formula	symmetry	case	functional	remark	result
TiMoSi2	Pmm2	-	TPSS	-	density of states within about 0.2 eV of the Fermi energy 0.459 states/eV per atom; average Fermi velocity 5.238 10⁵ m/s
Mn$_3$Zn$_2$Tl	P4/mmm, tetragonal	-	GGA-PBEsol	-	density of states within about 0.2 eV of the Fermi energy 0.685 states/eV per atom; DOS spin polarization near E$_F$ -43.28 %; largest atomic spin magnetic moment 3.490 μ_B
PtPd$_3$Ge$_2$Si$_2$	Pm, monoclinic	+6.75% shear strain between [010] and [001]	revTPSS	-	density of states within about 0.2 eV of the Fermi energy 0.274 states/eV per atom
corundum-type dititanium trioxide	R-3c, rhombohedral	-	r²SCAN	doubtful	density of states within about 0.2 eV of the Fermi energy 0.362 states/eV per atom